{"compound": "CsMgNaPb", "space_group": "Ama2, orthorhombic", "system": "-0.75% [001] uniaxial strain", "method": "DFT-r2SCAN", "average volume per atom [Å³ per atom]": 41.6}